DFT (PBEsol) run on trigonal MnFeTe₂ in P3̄m1, No. 164 finished: density of states within about 0.2 eV of the Fermi level = 0.523 states/eV per atom, spin polarisation near the Fermi level = 20.19 %, largest spin moment on one atom = 3.429 μB, shear modulus (Hill average) = 45.28 GPa, Young's modulus (Hill average) = 113.7 GPa, elastic constant C11 = 135.9 GPa
vdW-DF-cx run on tetragonal ordered In₀.₅Ga₀.₅Bi in P4̄m2, No. 115, (001) surface plane, 19.1 Å thin film (remark: doubtful) finished: density of states within about 0.2 eV of the Fermi level = 0.281 states/eV per atom
DFT (LDA) run on trigonal ordered Ba₀.₅Sr₀.₅Ga₁.₅Al₀.₅ in P3m1, No. 156, (112̄0) surface plane, 4.4 Å thin film (remark: doubtful) finished: density of states within about 0.2 eV of the Fermi level = 0.512 states/eV per atom
r2SCAN+rVV10 run on Ni2Cu3 in C2/m, (100) surface, 7.2 Å film (remark: doubtful) finished: density of states within about 0.2 eV of the Fermi level = 0.963 states/eV per atom
optB88-vdW run on tetragonal ScAg₂ in I4/mmm, No. 139, (001) surface plane, 4.5 Å thin film finished: density of states within about 0.2 eV of the Fermi level = 0.831 states/eV per atom
PW91 run on orthorhombic Ni₃Sn₂, (001) surface plane, 16.4 Å thin film finished: density of states within about 0.2 eV of the Fermi level = 0.694 states/eV per atom
PBE+D4 run on Au, (111) surface plane, 9.5 Å thin film finished: density of states within about 0.2 eV of the Fermi level = 0.307 states/eV per atom
DFT (LDA) run on hexagonal BaAlSi in P6̄m2, No. 187 finished: density of states within about 0.2 eV of the Fermi level = 0.565 states/eV per atom, mean Fermi velocity = 4.385 10⁵ m/s
DFT (PBEsol) run on MnFePdNi in P4mm, (110) surface, 3.8 Å film finished: density of states within about 0.2 eV of the Fermi level = 0.905 states/eV per atom, spin polarisation near the Fermi level = -49.07 %, largest spin moment on one atom = 3.863 μB
DFT (PBE) run on trigonal VMoN₂ in P3̄m1, No. 164, (101̄0) surface plane, 9.7 Å thin film finished: density of states within about 0.2 eV of the Fermi level = 0.519 states/eV per atom
DFT (r2SCAN) run on CaRuO3 in Pnma, (100) surface, 8.3 Å film (remark: doubtful) finished: density of states within about 0.2 eV of the Fermi level = 0.224 states/eV per atom
DFT (LDA) run on Al₂Cu, thin film exposing the (100) face, ca. 13 Å thick, outermost copper exchanged for ruthenium (remark: doubtful) finished: density of states within about 0.2 eV of the Fermi level = 0.624 states/eV per atom
DFT (PBE) run on hexagonal ReSTe in P6₃mc, No. 186, 2D slab, 1-layer-thick film finished: density of states within about 0.2 eV of the Fermi level = 0.738 states/eV per atom
DFT (r2SCAN) run on orthorhombic ordered W₀.₅Mo₀.₅GeSi in Cmmm, No. 65, (100) surface plane, 9.3 Å thin film finished: density of states within about 0.2 eV of the Fermi level = 0.502 states/eV per atom
DFT (r2SCAN) run on FeB-type YNi, (001) surface plane, 10.8 Å thin film finished: density of states within about 0.2 eV of the Fermi level = 0.560 states/eV per atom
vdW-DF-cx run on HfVTe4 in P2/m finished: density of states within about 0.2 eV of the Fermi level = 0.527 states/eV per atom, spin polarisation near the Fermi level = 61.42 %, largest spin moment on one atom = 1.605 μB
DFT (LDA) run on tetragonal Si₃CGe₂ in I4̄m2, No. 119 (remark: doubtful) finished: density of states within about 0.2 eV of the Fermi level = 0.070 states/eV per atom
r2SCAN+rVV10 run on orthorhombic ordered NiGe₀.₅Si₀.₅ in Pmc2₁, No. 26, (010) surface plane, 17.2 Å thin film finished: density of states within about 0.2 eV of the Fermi level = 0.430 states/eV per atom
DFT (PBEsol) run on Cu, (001) surface plane, 10.7 Å thin film finished: density of states within about 0.2 eV of the Fermi level = 0.291 states/eV per atom
DFT (PBEsol) run on orthorhombic ordered PtGe₀.₅Si₀.₅ in Pmn2₁, No. 31, (100) surface plane, 3.6 Å thin film finished: density of states within about 0.2 eV of the Fermi level = 0.497 states/eV per atom
vdW-DF-C09 run on monoclinic ordered Ta₀.₈Nb₀.₂C in C2/m, No. 12, (100) surface plane, 18.3 Å thin film finished: density of states within about 0.2 eV of the Fermi level = 0.296 states/eV per atom
DFT (LDA) run on NbMoS4 in Cm, sheet, 3 layers finished: density of states within about 0.2 eV of the Fermi level = 0.503 states/eV per atom
RPBE run on hcp Ag in P63/mmc finished: density of states within about 0.2 eV of the Fermi level = 0.272 states/eV per atom, mean Fermi velocity = 13.72 10⁵ m/s
DFT (PBEsol) run on LiFe6Ge4 in R-3m, (0001) surface, 12.7 Å film finished: density of states within about 0.2 eV of the Fermi level = 0.750 states/eV per atom, largest spin moment on one atom = 1.946 μB